Calculated properties

Compound & System & Theory & Remark & Vacuum-referenced LUMO level of the slab after the step and desorption of any gaseous product [eV] \\
\hline
Si(100)-(2×1) with a monolayer of hydrogen (one H on every dimerized Si) & reaction Si-H* + InEt3 → Si-InEt2* + C2H6 (ligand exchange on a hydrogen-ended surface), 1.18 nm² surface cell & HSE06-D3(BJ)//r²SCAN+rVV10 & its k-points omit Γ, so the gap may be too wide & -3.11 \\
hydroxylated α-cristobalite SiO$_2$(101) (single silanols, 4.9 OH/nm²) & reaction O-GaMe2* + glycol → O-GaMe(OCH2CH2OH)* + CH4 (co-reactant's ligand exchange; following O-H* + GaMe3 → O-GaMe2* + CH4; the grafted Ga is bonded to one O and one OH of the surface), 1.63 nm² surface cell & HSE06-D3(BJ)//r²SCAN+rVV10 & - & -1.18 \\